At the r2SCAN on HSE06 geometries level, a complex of aluminum at the germanium position and hafnium at the germanium position in α-quartz germanium dioxide (charge 0, spin 1/2, about C1 symmetry, nucleus: O with 1 Ge at 1.74 Å and 1 Al at 1.75 Å, 2.46 Å from the atom with the most spin) (remark: HSE06, which gave the structure, may spread the hole too far; the sign means little, as η is near 1) shows a ¹⁷O quadrupolar coupling constant CQ of 4.68 MHz. At the rev-vdW-DF2 level, Si2H6/CoSi2(111) (Si-terminated) with 4.0 Cp/nm² preadsorbed (surface cell area 1.49 nm²) (remark: the layer has a lower arrangement that the search missed) shows a longest Si-H bond length in the adsorbate of 1.50 Å and a Si–Si bond distance in the adsorbate of 2.35 Å. According to ωB97M-V//ωB97X-D3(BJ), the gas-phase ligand exchange PtH(MeCp)(CH3)2 + AlH3 → PtH2(MeCp)(CH3) + AlH2(CH3) has an Eckart tunneling correction factor for the highest transition state at 100 °C of 1.1, an Eckart tunneling correction factor for the highest transition state at 200 °C of 1, an Eckart tunneling correction factor for the highest transition state at 300 °C of 1 and an Eckart tunneling correction factor for the highest transition state at 400 °C of 1. At the ωB97M-V/SMD//B3LYP-D4 level, the aqueous cleavage of the Si-N bond of Si(OH)3-NHSiH3 (a cluster model of silicon nitride) by H3PO4 (no further explicit waters, etchant at 1 mol/L, associative path) (remark: this method missed its lab check; ωB97M-V's Si-N barriers are far below those from measured etch rates) shows a ΔE‡_elec(gas) contribution to ΔG‡ (25 °C) of -8.2 kJ/mol, an implicit solvation contribution to the free energy barrier at 25 °C of -21.4 kJ/mol, a ΔZPE term of the free-energy barrier ΔG‡ at 25 °C of 10.8 kJ/mol, a thermal enthalpy part of the Gibbs energy barrier at 25 °C of -1.5 kJ/mol and a -TΔS term in the Gibbs free energy barrier at 25 °C of 51.3 kJ/mol. At the RPBE level, a 2-atom In cluster on Pt(111) (lowest form found, unreacted with the surface) (remark: the same calculation in r2SCAN+rVV10 missed its lab check) shows a cluster binding energy per atom vs. separated adatoms on the surface (positive = bound) of -0.07 eV, a detachment energy of one atom to an isolated adatom of -0.13 eV and an Eb/n relative to isolated gas-phase atoms (positive = bound) of 3.19 eV. According to DD-PBE0 on HSE06 geometries, a complex of titanium at the zirconium position and an oxygen vacancy defect in monoclinic zirconia (defect charge 0, spin quantum number 1, O lattice site coordinated to 3 Zr, ⟨d⟩ = 2.09 Å, point symmetry approx. C1) has a total spin population on the O atoms of 0.35 electrons, a total spin population on the Ti atoms of 1.24 electrons and a total spin population on the Zr atoms of 0.40 electrons. According to r2SCAN on HSE06 geometries, Si on Al's site next to interstitial O in alpha-Al2O3 (R-3c) (charge 0, spin 1/2, about C1 symmetry, nucleus: O with 4 Al at 1.86 to 1.98 Å, 4.04 Å from the atom with the most spin) (remark: this charge is never the stable one; in a test radical the isotropic part was over 25% off the all-electron value) has a ¹⁷O isotropic hyperfine coupling constant of -21.9 MHz and a ¹⁷O anisotropic hfi parameter (A∥ − a)/2 of -5.86 MHz. According to r2SCAN, an O atom (bonded to 2 In and 1 Zn; 3.56 Å from the defect) at an O vacancy with one H 3.7 Å away (charge -1; as H on metal; the missing O was bonded to 1 In, 1 Ga and 2 Zn; the metals nearest to the vacant site are Ga at 1.2 Å, Ga at 1.7 Å, Ga at 2.8 Å, Zn at 3.0 Å and In at 3.3 Å) in amorphous InGaZnO4 (cooled at 3 K/ps) (remark: not checked against measurements; a learned potential made the glass; it may ionize in a larger cell; metals trap two of the electrons, and in HSE06 such forms are almost never as stable as charge +1; without the cell's charged background, about 0.2 eV higher per unit of positive charge; with the core hole its sign may differ) has an O 1s BE shift (initial state only) vs. mean O BE of the defect-free film of -0.44 eV and an O 1s BE shift (initial state only, same atom, defective minus pristine) of -0.02 eV.